First-principles data

compound	space group	system	method	remark	result
Σ3 (110) twist grain boundary in bcc Nb	-	-	r²SCAN	this method missed its lab check	grain boundary energy 0.251 J/m²; excess volume per area 0.04 Å
pair of neutral Fe and Pd atoms in vacuum	-	lowest-energy electronic solution found	scalar-relativistic r2SCAN	-	highest occupied orbital energy (1.3 Å apart) -3.97 eV; highest occupied orbital energy (1.4 Å apart) -4.04 eV; highest occupied orbital energy (1.5 Å apart) -3.95 eV; highest occupied orbital energy (1.6 Å apart) -3.77 eV; highest occupied orbital energy (1.8 Å apart) -3.65 eV; highest occupied orbital energy (2 Å apart) -3.91 eV
diamond cubic Si	Fd-3m	Au on Si's site next to N on Si's site, charge 0, C3v symmetry	PBEsol at r2SCAN's lattice	the ground state's spin is unsure; another spin is lower in r2SCAN	mean distance from N to 3 Si neighbours (for the defect's N, 64-site cell, one k-point) 1.863 Å
5-layer stack of MoS2 in AbA CaC BcB CbC BcB stacking	-	anion positions in capital letters, lowest atomic plane first	rev-vdW-DF2	not checked against measurements	lattice constant (fixed at the lone layer's) 3.163 Å; interlayer binding energy (per interface) 22.71 meV/Å²; electrostatic potential step (vacuum above minus below) 126.1 mV; out-of-plane 2D polarization (positive upward) 1.117 pC/m